Computed values

## alpha-mercury sulfide, sulfur-site phosphorus (P<sub>S</sub>), growth conditions giving the lowest defect formation energy
r²SCAN+rVV10 with HSE06 band edges results
formation energy with the Fermi level at midgap: 0.87 eV